compound & case & functional & remark & result \\
\hline
bixbyite indium(III) oxide & Os substituting for In, energetically preferred configuration in each charge state & HSE06 hybrid DFT & not checked against measurements & charge-state +1 relaxation volume, Fermi level pinned to the valence band edge -5.0 Å3; V$_{rel}$ (q = +1, E$_{F}$ = CBM) 0.9 Å3 \\
gas-phase dissociative ionization e⁻ + B(CH2SiMe3)Cl2 → B(CH2SiMe3)Cl⁺ + Cl + 2 e⁻ & - & ωB97M-V//ωB97X-D3(BJ) & not checked against measurements & thermodynamic threshold energy at 0 K 11.23 eV \\
GaN in the flat-layer P6_3/mmc-type hexagonal structure (planarity imposed), 33.3% of cation sites occupied by Y & film constrained in plane to the (0001) net of the wurtzite phase, equibiaxial strain -1%, alloy modeled by one Ga$_{32}$Y$_{16}$N$_{48}$ SQS & r²SCAN+rVV10 & - & cell volume normalized per cation site 26.18 Å3; c/a lattice parameter ratio 1.589; σ$_{∥}$ (mean in-plane stress, tensile positive) -14.2 GPa \\
amorphous InGaZnO$_{4}$ cooled from the melt at 3 K/ps & O vacancy (charge +1; the missing O was bonded to 1 In, 1 Ga and 1 Zn; nearest metals Ga at 1.9 Å, In at 2.1 Å, Zn at 2.2 Å, Ga at 3.6 Å and Ga at 3.7 Å) & HSE06 on r²SCAN geometries & not checked against measurements; a learned potential made the glass; this form is never the stable one in HSE06 & standard deviation of the full EPR spectrum due to In, Ga and H hyperfine splittings 105.0 mT; second-moment width √M$_{2}$ of the full In, Ga and H ESR hyperfine envelope omitting the nucleus with the largest share of M$_{2}$ 31.6 mT; PR_spin (fraction of cell, ≈170 atoms) 0.029 \\